Calculations on a normal Si–Si bond in the vicinity of the Si(001)-SiO2 interface (model no. 3) (1.6 Å into the Si from interface 1, total charge 0, reaction: Si-Si + NH3 → Si-NH2 + H-Si) with r2SCAN+rVV10 (remark: one path at one site in one model; more than one step, with one saddle converged; not checked against measurements) yield an apparent reaction barrier measured from the isolated neutral site and gaseous NH3 of 2.45 eV.